Computed values

SiO2 on Si(110), Si dangling bond (backed by three O) with added F (charge 0; 4.6 Å into the amorphous SiO2 from the interface; nearest its centre are F at 0.8 Å, Si at 0.8 Å and O at 2.0 Å) in a stack | PBEsol on HSE06 geometries (remark: atoms' shifts narrowly missed their lab check; one small model of the interface) | initial-state O 1s binding energy shift due to the defect, for a single atom 4.0 Å from the defect centre -0.03 eV | initial-state contribution to the defect-induced O 1s binding-energy shift ΔEB of an individual atom 4.2 Å from the defect center (algebraically lower of 2 distinct shifts at that distance) -0.04 eV | defect-induced O 1s core-level binding energy shift (initial-state approximation, single atom at 4.2 Å from the defect centre, higher-valued of 2 groups there) 0.05 eV